{"compound": "B2H6 adsorbed on Ge(100)-(2×1), with one Cl on each dimer atom", "system": "coverage 0.78 per nm², intact", "method": "ωB97M-V//r2SCAN+rVV10", "remark": "not checked against measurements", "adsorption energy (negative if bound) [eV]": -0.20}
{"compound": "Co(tmeda)Cl2 adsorbed on Co(0001)", "system": "tmeda: tetramethylethylenediamine", "method": "RPBE//rev-vdW-DF2", "remark": "the same calculation in rev-vdW-DF2 missed its lab check; a bond is so stretched that an adsorbate may be little more than its pieces; some starts fell apart, so it may be short-lived", "adsorption energy (negative if bound) [eV]": -0.66, "formation energy (against Co(s), CH4(g), NH3(g), HCl(g) and H2(g)) [eV]": 6.00}
{"compound": "SnEt4 adsorbed on α-cristobalite SiO2(101) with 4.9 single silanols per nm²", "system": "coverage 0.61 × 10¹⁴ cm⁻², molecular state", "method": "r2SCAN+rVV10", "remark": "this method missed its lab check", "adsorption energy (negative if bound) [eV]": -0.70}
{"compound": "Hf(MeCp)2Me(OMe) adsorbed on β-Si3N4(0001) with 6.0 F and 6.0 NH per nm²", "system": "coverage 0.67 × 10¹⁴ cm⁻², molecular state", "method": "ωB97M-V//r2SCAN+rVV10", "remark": "not checked against measurements", "adsorption energy (negative if bound) [eV]": -0.85}